At the hybrid DFT (HSE06) level, B on C's site near the interface of SiO2 on the polar faces of 4H-SiC (6.4 Å into the 4H-SiC from interface 1, the Si face, (0001), of 4H-SiC against SiO2) (remark: one site in one model; this method missed its lab check) shows a (+1/0) charge transition level above the VBM of 4H-SiC of 0.02 eV and a (0/-1) charge transition level above the VBM of 4H-SiC of 0.63 eV.
At the TASK level, interstitial carbon close to the interface of Al2O3 with the (0001) face of 4H-SiC (5.4 Å into the 4H-SiC from interface 2, the C face, (000-1), of 4H-SiC against Al2O3, bonded to 1 C + 2 Si at charge +2, bonded to 4 Si at charge -2) (remark: one site in one model; the defect moves or rebonds away from this site; its depth differs with its charge; the same calculation in HSE06 missed its lab check) shows a (-1/-2) charge transition level above the VBM of 4H-SiC of 2.21 eV.